Simulation summary

Crystal  System  Functional  Remark  Result
water-only wet etch step on an oxidized Sn nitride surface (cluster SnF$_3$-NHSn(OH)$_3$, Sn-N bond hydrolyzed)  hydrolysis in pure water, 3 additional explicit water molecules  ωB97M-V/C-PCM//B3LYP-D4  this method missed its lab check; the change with temperature is unreliable; the metal has fewer neighbors than in many solids, so may react far more easily than its film; the metal may hold too few waters; ωB97M-V's barriers on metals are below measured ones; forms with a further bridge, which can be much lower, were left out  log10(k$_{Eyring}$/s⁻¹) per bond at 80 °C in pure water 0.1; log10(k$_{Eyring}$/s⁻¹) per bond at 160 °C in pure water 2.5
Ge–Si oxidation by ClO⁻(aq) in SiGe modeled as the GeH$_2$(OH)-SiH$_3$ cluster  explicit solvation by 3 extra waters, 1 molar etchant, oxidation in more than one elementary step  r²SCAN-D4/SMD//B3LYP-D4  this method missed its lab check; the change with temperature is unreliable; only the oxidant's O transfer was searched, and its Cl transfer may be much faster; ωB97M-V's barriers for Ge and SiGe are far above those from measured etch rates  base-10 logarithm of the per-bond Eyring rate in s⁻¹ at 80 °C and an etchant concentration of 1 mol L⁻¹ 4.8
Sc–O bond cleavage in ScCl$_2$(H$_2$O)-OSc(OH)$_2$(H$_2$O) (a cluster model of Sc$_2$O$_3$) by OH⁻ in aqueous solution  with 3 extra water molecules treated explicitly, 1 mol L⁻¹ etchant, via hydrolysis  ωB97M-V/C-PCM//B3LYP-D4  this method missed its lab check; the change with temperature is unreliable; the metal has fewer neighbors than in many solids, so may react far more easily than its film; the metal may hold too few waters; ωB97M-V's barriers on metals are below measured ones; forms with a further bridge, which can be much lower, were left out  base-10 logarithm of the per-bond Eyring rate in s⁻¹ at 80 °C and an etchant concentration of 1 mol L⁻¹ 4.0
wet-etch step in which aqueous F⁻ breaks the Sc-O bond of the Sc$_2$O$_3$ cluster model ScF$_2$(H$_2$O)-OSc(OH)$_2$(H$_2$O)  3 additional explicit water molecules, 1 M etchant, pathway in which the metal first binds the incoming group  LC-ωPBE-D3(BJ)/SMD//B3LYP-D4  this method missed its lab check; the change with temperature is unreliable; the metal has fewer neighbors than in many solids, so may react far more easily than its film; the metal may hold too few waters; ωB97M-V's barriers on metals are below measured ones; forms with a further bridge, which can be much lower, were left out  base-10 logarithm of the per-bond Eyring rate in s⁻¹ at 80 °C and an etchant concentration of 1 mol L⁻¹ 5.6
the aqueous oxidation of the Si-H bond of Si(SiH3)2F-H (a cluster model of silicon) by H2O2 with NH3  3 further explicit waters, etchant at 1 mol/L, its parts already together, multistep oxidation  ωB97M-V/C-PCM//B3LYP-D4  this method missed its lab check; the change with temperature is unreliable; probably too high, as this functional overestimates saddles with a long O-O bond  common logarithm of the transition-state theory (TST) rate per bond per second with 1 molar pre-associated etchant at 80 °C 1.0
reaction of H$_3$O⁺(aq) with the SiO$_2$ model cluster Si(OSiH$_3$)F$_2$-OSiH$_3$ that hydrolyzes the Si–O bond  6 added explicit waters, c(etchant) = 1 mol/L, along the associative path  PBE0-D3(BJ)/SMD//B3LYP-D4  this method missed its lab check; the change with temperature is unreliable; probably too high, as the hydronium must stay beside the bond  base-10 logarithm of the per-bond Eyring rate in s⁻¹ at 80 °C and an etchant concentration of 1 mol L⁻¹ 1.8; base-10 logarithm of the per-bond Eyring rate in s⁻¹ at 160 °C and an etchant concentration of 1 mol L⁻¹ 1.9
aqueous etching of the Hf-O bond in a Hf(OH)$_3$-OY(OH)$_2$(H$_2$O) cluster modelling doped or mixed HfO$_2$ by anionic OH⁻  with 3 extra water molecules treated explicitly, 1 mol L⁻¹ etchant, via hydrolysis  ωB97M-V/C-PCM//B3LYP-D4  this method missed its lab check; the change with temperature is unreliable; the metal has fewer neighbors than in many solids, so may react far more easily than its film; the metal may hold too few waters; ωB97M-V's barriers on metals are below measured ones; forms with a further bridge, which can be much lower, were left out  base-10 logarithm of the per-bond Eyring rate in s⁻¹ at 80 °C and an etchant concentration of 1 mol L⁻¹ 3.3
aqueous oxidation of the Si-Si bond of Si(OH)3-SiH2CH3 (a cluster model of carbon-doped silicon) by HO2⁻  explicit solvation by 3 extra waters, 1 molar etchant, oxidation in more than one elementary step  r²SCAN-D4/SMD//B3LYP-D4  this method missed its lab check; the change with temperature is unreliable  base-10 logarithm of the per-bond Eyring rate in s⁻¹ at 80 °C and an etchant concentration of 1 mol L⁻¹ 6.7
oxalic-acid wet-etch step that breaks the Zn-O bond of Zn(OH)(H$_2$O)$_2$-OGa(OH)$_2$(H$_2$O) in water (cluster model of an IGZO- or ITO-type oxide of In, Ga, Zn or Sn)  3 additional explicit water molecules, 1 M etchant, pathway in which the metal first binds the incoming group  r²SCAN-D4/SMD//B3LYP-D4  this method missed its lab check; the change with temperature is unreliable; the metal has fewer neighbors than in many solids, so may react far more easily than its film; the metal may hold too few waters; ωB97M-V's barriers on metals are below measured ones; forms with a further bridge, which can be much lower, were left out  base-10 logarithm of the per-bond Eyring rate in s⁻¹ at 80 °C and an etchant concentration of 1 mol L⁻¹ 8.1
rupture of the Si–N linkage upon H$_2$F$_3$⁻ attack on Si(OH)F$_2$–NHSiH$_3$ (a molecular model of silicon nitride) in aqueous media  3 added explicit waters, c(etchant) = 1 mol/L, along the associative path  r²SCAN-D4/SMD//B3LYP-D4  this method missed its lab check; the change with temperature is unreliable; ωB97M-V's Si-N barriers are far below those from measured etch rates  base-10 logarithm of the per-bond Eyring rate in s⁻¹ at 80 °C and an etchant concentration of 1 mol L⁻¹ 8.6
reaction in which Br$_2$ in water oxidizes the cadmium–selenium bond of the CdSe model cluster Cd(OH)(H$_2$O)$_2$-SeH  explicit solvation by 3 extra waters, 1 molar etchant, oxidation in more than one elementary step  r²SCAN-D4/SMD//B3LYP-D4  this method missed its lab check; the change with temperature is unreliable; rough, as its top isn't a saddle; the metal has fewer neighbors than in many solids, so may react far more easily than its film; the metal may hold too few waters; ωB97M-V's barriers on metals are below measured ones  base-10 logarithm of the per-bond Eyring rate in s⁻¹ at 80 °C and an etchant concentration of 1 mol L⁻¹ 9.3
the aqueous cleavage of the Si-O bond of SiF3-OSi(OH)3 (a cluster model of SiO2) by H2O2 (keeping its O-O bond)  3 further explicit waters, etchant at 1 mol/L, associative path  PBE0-D3(BJ)/SMD//B3LYP-D4  this method missed its lab check; the change with temperature is unreliable  base-10 logarithm of the per-bond Eyring rate in s⁻¹ at 80 °C and an etchant concentration of 1 mol L⁻¹ 2.1